Simulation summary

DFT-PBEsol predicts that F diffusion along the Σ11 [1-10] symmetric tilt boundary with a (113) boundary plane in fcc Ir (remark: the same calculation in r2SCAN missed its lab check) has a ΔE_seg (reference: most stable solute site in bulk Ir, negative = segregation favored) of -1.09 eV.